DFT results

Compound & Space group & Theory & Result & lab value \\
\hline
monoclinic In$_4$IBrCl$_2$ & P2/m & r²SCAN+rVV10 & m$_h$* along b 0.23 m₀; effective mass of holes at 3° to the bc-plane normal 0.30 m₀; effective hole mass along a direction tilted 3° from the c axis 0.56 m₀ & - \\
FePt9Al2 & P4/mmm & r2SCAN & net magnetic moment μ 0.00 μ_B/atom & - \\
monoclinic NaCePu$_2$S$_4$ & P2/m & r2SCAN & average Na Bader charge 0.86 e; average Ce Bader charge 1.70 e; average Pu Bader charge 1.57 e; average S Bader charge -1.43 e & - \\
orthorhombic LiMgVO$_4$ & Cmcm & r2SCAN & average electron effective mass 5.10 m₀ & - \\
hexagonal TaIrZn & P$\bar{6}$2m & r2SCAN & shortest Ir–Zn distance 2.60 angstrom; shortest Ta–Ir distance 2.71 angstrom & - \\
LiGaP2Se6 & P-31c & r²SCAN+rVV10 & volume per atom 23.0 Å^3/atom & - \\
monoclinic LiLuW$_2$O$_8$ & P2/c & r2SCAN & C$_{46}$ 14.9 GPa & - \\
Ca2MnPd3Sb4 & P-4m2 & r2SCAN & average Ca Bader charge 1.46 e; average Mn Bader charge 0.67 e; average Pd Bader charge -0.75 e; average Sb Bader charge -0.34 e & - \\
monoclinic plumbic oxide (PbO$_2$) & P2$_1$/m & HSE06 & calculated E$_g$ (direct) 2.36 eV; calculated band-gap energy (incl. SOC) 2.34 eV & PbO2 (β, P42/mnm): optical gap 1.7 eV \\
orthorhombic Y$_3$Au$_2$Al$_9$ & Immm & r2SCAN & calculated band gap 0.00 eV & - \\
rhombohedral Y$_8$Pt$_3$Se$_4$S & R$\bar{3}$m & r2SCAN & average Y Bader charge 1.80 e; average Pt Bader charge -2.26 e; average Se Bader charge -1.50 e; average S Bader charge -1.58 e & - \\
monoclinic CuMg$_2$V$_2$O$_8$ & P2$_1$/c & r²SCAN shifted to the HSE06 gap & refractive index n at 36° from [100] (λ = 589 nm) 1.97; refractive index n along [010] at λ = 589 nm 2.07; refractive index at 10° from [001] at a wavelength of 589 nm 2.11 & - \\
triclinic C$_4$H$_8$Cl$_3$MoO$_2$ & P$\bar{1}$ & HSE06 & calculated band gap 2.87 eV & - \\
K4Pb3O8 & R-3m & r²SCAN shifted to the HSE06 gap & RI at 589 nm (polarization ⊥ c) 2.22; n (E ∥ c, λ = 589 nm) 2.04 & - \\
Ni3Ti3Te2O16 & Cm & r²SCAN+U & conduction-band effective mass along b 1.2 m₀ & - \\
orthorhombic PuClF$_2$ & Cmcm & r²SCAN+U & site-projected magnetic moment of Pu 4.49 μ_B & - \\
CaMgBi2 & P4/nmm & r²SCAN+rVV10 & Fermi-level density of states g(E$_F$) in the presence of SOC 0.27 per eV per atom & - \\
triclinic RaCuP$_2$O$_7$ & P$\bar{1}$ & r2SCAN & electron effective mass for density of states calculations 16 m₀; conduction-band effective DOS at 300 K 1.6e+21 cm^-3; energy of the next same-spin conduction band above the lowest conduction band 0.00 eV; density-of-states mass m$_d$* for holes 20 m₀; N$_v$ at 300 K 2.3e+21 cm^-3; energy offset ΔE to the next same-spin valence band 0.04 eV & - \\
C9H14O2 & P21 & r2SCAN & band gap E$_g$ neglecting spin-orbit coupling (r2SCAN) 3.97 eV & - \\
Li4NiRuO6 & C2 & r²SCAN + spin-orbit coupling & m$_L$(Ni) with the spin axis along [0.51 0 1] 0.048 μ_B; m$_L$(Ru) with the spin axis along [0.51 0 1] -0.016 μ_B; Ni orbital moment for magnetization along the b axis 0.051 μ_B; Ru orbital moment for magnetization along the b axis -0.013 μ_B & - \\
La6SnP2Te3 & C2/m & r²SCAN+rVV10 & ΔH$_f$ -1.74 eV/atom & - \\
hexagonal SrMg$_3$Ir$_2$ & P6/mmm & r2SCAN & 5d orbital population per Ir atom (occupied states) 8.7; iridium 5d band centre (filled states only, Fermi level at zero) -2.16 eV & - \\
γ-ammonium fluosilicate & - & r²SCAN+rVV10 & ΔE(VB1–VB2) 0.00 eV & - \\
BaSr2Cu3O6 & P4/mmm & r²SCAN+U & average Ba Bader charge 1.53 e; average Sr Bader charge 1.60 e; average Cu Bader charge 0.90 e; average O Bader charge -1.24 e & - \\